Crystal	Symmetry	System	Method	Result
platinous sulfide (PtS)	P4₂/mmc	-	a thermal average over PBEsol's bands (fitted to HSE06's, with spin-orbit coupling)	n-type conductivity effective mass from HSE06 bands 0.363 m0; hole conductivity effective mass (HSE06 bands) 0.616 m0
KIrTe2	R-3m	carriers: electrons	a thermal average over PBEsol's bands (fitted to HSE06's, with spin-orbit coupling)	n-type conductivity effective mass from HSE06 bands 0.298 m0
NaSiB₃	Pnma	carriers: electrons	a thermal average over PBEsol's bands (fitted to HSE06's)	n-type conductivity effective mass from HSE06 bands 0.594 m0
cuprite red copper oxide	-	carriers: electrons	a thermal average over PBEsol's bands (fitted to HSE06's)	n-type conductivity effective mass from HSE06 bands 0.872 m0
cubic BAs	F-43m	carriers: both	a thermal average over PBEsol's bands (fitted to HSE06's, with spin-orbit coupling)	n-type conductivity effective mass from HSE06 bands 0.293 m0; hole conductivity effective mass (HSE06 bands) 0.347 m0
TlErSe₂	R3̄m	-	a thermal average over PBEsol's bands (fitted to HSE06's)	n-type conductivity effective mass from HSE06 bands 0.870 m0
tetrabromogermane (GeBr₄)	P4̄3m	carriers: electrons	a thermal average over PBEsol's bands (fitted to HSE06's)	n-type conductivity effective mass from HSE06 bands 0.513 m0
delafossite LaCuO₂	-	-	a thermal average over PBEsol's bands (fitted to HSE06's)	n-type conductivity effective mass from HSE06 bands 0.726 m0
InGeSe	P3̄m1	carriers: electrons	a thermal average over PBEsol's bands (fitted to HSE06's)	n-type conductivity effective mass from HSE06 bands 0.095 m0
BeAl2C2	R3m	carriers: electrons	a thermal average over PBEsol's bands (fitted to HSE06's)	n-type conductivity effective mass from HSE06 bands 0.281 m0
ordered Ga₁.₅Al₀.₅O₃	R3	carriers: electrons	a thermal average over PBEsol's bands (fitted to HSE06's)	n-type conductivity effective mass from HSE06 bands 0.305 m0